C$_9$H$_{20}$Br$_5$N (I$\bar{4}$)
functional: r2SCAN+rVV10 and r2SCAN
frequency of the most intense IR-active phonon: 628 1/cm
maximum IR mode intensity: 182 km/mol
total integrated IR intensity: 1386 km/mol
highest longitudinal-optic (LO) polar mode frequency: 3138 1/cm

Cs$_2$LiScCl$_6$ (R$\bar{3}$m)
functional: r2SCAN+rVV10 and r2SCAN
frequency of the most intense IR-active phonon: 286 1/cm
maximum IR mode intensity: 817 km/mol
total integrated IR intensity: 2452 km/mol
highest longitudinal-optic (LO) polar mode frequency: 366 1/cm

monoclinic perovskite bismuth scandate
functional: r2SCAN meta-GGA
frequency of the most intense IR-active phonon: 285 1/cm
maximum IR mode intensity: 734 km/mol
total integrated IR intensity: 5538 km/mol
highest longitudinal-optic (LO) polar mode frequency: 643 1/cm

Ba$_2$LaCu$_5$S$_6$ (C2/m)
functional: r2SCAN meta-GGA
frequency of the most intense IR-active phonon: 177 1/cm
maximum IR mode intensity: 938 km/mol
total integrated IR intensity: 3706 km/mol
highest longitudinal-optic (LO) polar mode frequency: 380 1/cm